Calculated properties

Y2GaSb4 (P-4m2); DFT-PBEsol; K0 59 GPa